First-principles data

low-cristobalite SiO2(101) with 4.9 single silanol groups per square nanometre, reaction O-MoCl4* + BEt3 → O-MoEtCl3* + BEt2Cl (ligand swap with a co-reactant; following O-H* + MoCl5 → O-MoCl4* + HCl; the grafted Mo is bonded to one O of the surface), 1.63 nm² cell | RPBE//r²SCAN+rVV10 (remark: not checked against measurements) | adsorption energy before reaction (negative if bound) 0.29 eV | reaction energy (from the separated reactants to the separated products) 0.11 eV | reaction energy (from the separated reactants to the adsorbed products, before desorption) 0.93 eV | desorption energy of the gaseous product -0.83 eV
amorphous HfO2 slab with an areal density of 6.7 OH per nm², etch step HBr(g) → Br (held as an anion, near the surface but with no covalent bond to it) + H (on 1 O) (HBr splitting its H-Br bond, starting over Hf and O), 1.19 nm² cell | rev-vdW-DF2//r²SCAN+rVV10 (remark: not checked against measurements; one patch of a glass that a learned potential made) | adsorption energy before reaction (negative if bound) -0.35 eV | reaction energy (from the separated reactants to the product) -1.15 eV
hydrogen-passivated (2×1) reconstruction of the silicon (001) surface, outside the reaction site, reaction SiCl4(g) → SiCl3* + Cl* (dissociative adsorption) at neighbouring atoms of two dimers in one row (bare Ge and bare Ge), 2.36 nm² cell | RPBE//r²SCAN+rVV10 (remark: not checked against measurements) | adsorption energy before reaction (negative if bound) 0.22 eV | reaction energy (from the separated reactants to the product) -1.10 eV
Si(111):F with one F per top Si, etch step (*Si)3Si• + CH2F2(g) → (*Si)3SiF + CH2F(g) (the dangling bond taking F from CH2F2), 1.15 nm² cell | HSE06-D3(BJ)//r²SCAN+rVV10 with a ωB97M-V cluster correction (remark: not checked against measurements) | adsorption energy before reaction (negative if bound) -0.22 eV | reaction energy (from the separated reactants to the separated products) -0.51 eV | reaction energy (from the separated reactants to the adsorbed products, before desorption) -0.61 eV | desorption energy of the gaseous product 0.10 eV
α phase of the clean GaAs(001)-c(4×4) surface, reaction SiH4(g) → SiH3* + H* (dissociative adsorption; SiH3 goes to the As atom and H to the Ga atom) at the two atoms of one dimer (bare Ga and bare As), the dimer is the middle one of its block, 1.28 nm² cell | HSE06-D3(BJ)//r²SCAN+rVV10 (remark: not checked against measurements) | adsorption energy before reaction (negative if bound) -0.46 eV | reaction energy (from the separated reactants to the product) -0.69 eV
Ge(100)-(2×1), with one Cl on each dimer atom, etch step (*Ge)2(*GeCl)GeCl + HF(g) → (*Ge)2GeClF + *GeHCl (HF breaking the Ge-Ge dimer bond), 1.28 nm² cell | rev-vdW-DF2//r²SCAN+rVV10 (remark: not checked against measurements) | adsorption energy before reaction (negative if bound) -0.22 eV | reaction energy (from the separated reactants to the product) 0.45 eV | reaction energy (from the separated reactants to the product, at the best site found) 0.23 eV
CaF2(111) surface, ligand transfer F* + AlCl(CH3)2 → Cl* + AlF(CH3)2, which hands Cl to a top Ca atom (originally bonded to 7 F), 1.52 nm² cell | ωB97M-V//r²SCAN+rVV10 (remark: not checked against measurements) | adsorption energy before reaction (negative if bound) -1.74 eV | reaction energy (from the separated reactants to the separated products) -0.42 eV | reaction energy (from the separated reactants to the adsorbed products, before desorption) -2.20 eV | desorption energy of the gaseous product 1.79 eV
β-Si3N4(0001) bearing 6.0 NH2 groups and 6.0 NH groups per nm², reaction N-H* + ZnEt2 → N-ZnEt* + C2H6 (first ligand exchange), 1.50 nm² cell | ωB97M-V//r²SCAN+rVV10 (remark: not checked against measurements) | adsorption energy before reaction (negative if bound) -0.75 eV | reaction energy (from the separated reactants to the separated products) -0.96 eV | reaction energy (from the separated reactants to the separated products, at the best site found) -1.32 eV | reaction energy (from the separated reactants to the adsorbed products, before desorption) -1.23 eV | desorption energy of the gaseous product 0.27 eV
α-AlF3(01-12) with one added AlF3 unit, ligand transfer F* + GaCl3 → Cl* + GaFCl2, which hands Cl to the added Al atom (originally bonded to 5 F), 1.92 nm² cell | rev-vdW-DF2//r²SCAN+rVV10 (remark: not checked against measurements) | adsorption energy before reaction (negative if bound) -1.56 eV | reaction energy (from the separated reactants to the separated products) 0.66 eV | reaction energy (from the separated reactants to the adsorbed products, before desorption) -0.60 eV | desorption energy of the gaseous product 1.26 eV
otherwise hydrogen-covered 4H-SiC(000-1), reaction NH3(g) → NH2* + H* (dissociative adsorption) at two neighbouring top atoms (bare C and bare C), 0.98 nm² cell | HSE06-D3(BJ)//r²SCAN+rVV10 (remark: not checked against measurements) | adsorption energy before reaction (negative if bound) -1.20 eV | reaction energy (from the separated reactants to the product) -3.12 eV
fluorinated monoclinic ZrO2(-111), with 18.0 F per nm², etch step *ZrF5 + HF(g) → *ZrF5-F + H (on 1 O) (HF splitting its H-F bond), 1.33 nm² cell | HSE06-D3(BJ)//r²SCAN+rVV10 (remark: not checked against measurements; the surface is metastable, as it has a lower form) | adsorption energy before reaction (negative if bound) -0.67 eV